First-principles data

Within EV93, Sr2MgBi2 in Cmc21 is found to have a directional harmonic mean hole mass ⟨1/m_h*⟩⁻¹ of 0.496 m0. Ag2CuAsTe4 in I-4 (+1% biaxial strain in the (110) plane) was studied in PET-OMAD-S (machine-learned potential) (remark: without LO-TO splitting), where its maximum zone-center phonon frequency (no LO-TO splitting) equals 192 cm⁻¹. Within PBEsol, NiPd2In3 in P-3m1 is found to have a volume per atom of 16.5 Å^3/atom. Within PET-OMat-S (machine-learned potential), YScCdAg in F-43m is found to have a formation energy from the elements of -0.31 eV atom⁻¹. NaBeBi in P63/mmc was studied in r2SCAN, where its directional harmonic mean hole mass ⟨1/m_h*⟩⁻¹ equals 0.184 m0. Within PBEsol, La2Ag2O5 in C2/m ((100) biaxial strain, ε = -3%) is found to have a lowest optical phonon frequency at Γ (imaginary shown as negative) of 64.82 cm⁻¹. BaZn3Si in I4mm was studied in r2SCAN, where its basal-plane ρ_e-ph at 300 K equals 26.03 μΩ·cm, its phonon-limited resistivity along the c axis at 300 K equals 31.12 μΩ·cm, its λ equals 0.576 and its electron mean free path at 300 K equals 5.873 nm. Sc2HfWO in P4/mmm was studied in HSE06, where its average DOS within approximately ±0.2 eV of the Fermi level equals 0.370 states/eV per atom. Within r2SCAN, CaMgAsO4F in C2/c is found to have a lowest optical phonon frequency at Γ (imaginary shown as negative) of 53.73 cm⁻¹, a ⟨ε_∞⟩ of 2.812 and a directionally averaged long-wavelength refractive index of 1.677. As measured, it has a refractive index of 1.66 (tilasite, single crystal, at 589 nm, single listed index). Within LDA, RuO2 in P42/mnm (+3% biaxial strain in the (110) plane) (remark: without LO-TO splitting) is found to have a maximum zone-center phonon frequency (no LO-TO splitting) of 722 cm⁻¹. When unstrained RuO2 (rutile, P42/mnm) is measured, the highest zone-centre phonon is 716 cm⁻¹ (single crystal, B2g, highest of Raman-active modes only, Raman scattering). Within r2SCAN, Mg2Pb2SnS5 in R3m (at 4 GPa) is found to have a volume per atom of 21.4 Å^3/atom. Within MACE-MPA-0 (machine-learned potential), Au2SiS3 in Cmc21 (remark: without LO-TO splitting) is found to have a maximum zone-center phonon frequency (no LO-TO splitting) of 452 cm⁻¹. Within PBEsol, CdZn2S2Te in Imm2 is found to have a lowest optical phonon frequency at Γ (imaginary shown as negative) of 44.71 cm⁻¹, a direction-averaged lattice contribution to the thermal conductivity at 300 K of 6.363 W/m·K and a direction-averaged lattice contribution to the thermal conductivity at 300 K with every element isotopically pure of 6.572 W/m·K. Within r2SCAN, BSi2P in I-42d (uniaxial [100] strain of -1.2%) is found to have a lattice parameter c of 9.885 Å, a mass per unit volume of 2.698 g/cm^3, a mean NN distance of 2.079 Å, a min. Si–1NN distance of 2.010 Å, a largest Si–ligand distance in the first coordination shell of 2.011 Å and a mean ε_trans of 0.289 %. HfPdGeSi in Pmn21 was studied in HSE06 (remark: without LO-TO splitting), where its maximum zone-center phonon frequency (no LO-TO splitting) equals 362 cm⁻¹. Within PBEsol, NbRh2Al3 in P4/mmm ((001) biaxial strain, ε_∥ = +2%, ε_⊥ = 0) (remark: without LO-TO splitting) is found to have a maximum zone-center phonon frequency (no LO-TO splitting) of 372 cm⁻¹.